First-principles data

- NaLiSe in #216: r2SCAN+D3(BJ) energy of mixing ΔE_mix (reference states: Li2Se and Na2Se, both in space group Fm-3m) 62.47 meV/atom
- ordered Na0.75Li1.25Se in #215: PBE (remark: doubtful: the cell and its end members may not have kept one structure) energy of mixing ΔE_mix (reference states: Li2Se and Na2Se, both in space group Fm-3m) 54.62 meV/atom